crystal; space group; case; functional; remark; result
SnGeS2Se2; P2_1/m; 2D sheet, 2L; r²SCAN+rVV10; doubtful; m_e* 0.32 m_0
VNICl3; P-1; 2D sheet, 2L; r²SCAN+D3(BJ); -; calculated band gap 1.33 eV
Zr3AlN; -; (110)-oriented slab, approx. thickness 10 Å, Zn instead of the outermost Al; PBEsol; -; "mean nearest-neighbor separation 2.303 Å; thickness between the outermost atoms 8.316 Å; separation between a replacement atom and the closest atom in the rest of the thin film 2.768 Å"
Ga3AlP2Sb2; C2; neutral missing Sb atom, 32-atom supercell; MS0; -; calculated E_gap (HOMO-LUMO) 0.000 eV
Hf2S3Se; P-3m1; sheet, 1 layer; vdW-DF3-opt2; -; calculated band gap 0.90 eV
OsRuP4 (110); P2/m; 5.0 Å thick film; HSEsol+SOC; -; calculated band gap 0.57 eV
Ag4Cu (100); P4/nmm; 11.4 Å thick film; AM05; -; calculated band gap 0.00 eV
Ti2TaNbC4; P4mm; -; PBEsol; -; "elastic stiffness c33 650.8 GPa; elastic stiffness c44 185.8 GPa; Poisson's ratio (Voigt–Reuss–Hill average) 0.208; v_L (polycrystal) 8.433 km s⁻¹; shear sound speed (polycrystalline) 5.119 km s⁻¹; Debye temperature from elastic wave velocities 769.2 K"
RbKPtTe2; Imm2; (100) surface, 10.0 Å film; vdW-DF2; doubtful: it includes the strain energy of another functional's geometry; γ_surf 0.65 J/m²
Hf2MoRu; P4/mmm; -; mBEEF; doubtful: it includes the strain energy of another functional's geometry; E_f -0.45 eV/atom
MgZrRh; P4/nmm; Pb substituting for Mg, 1 in 18; HSE06; -; density of states N(E) averaged over approximately E_F ± 0.4 eV 0.432 states/eV per atom
BaCu2Sb2 (100); P4/nmm; 4.6 Å thick film; PBEsol; -; work function φ 3.64 eV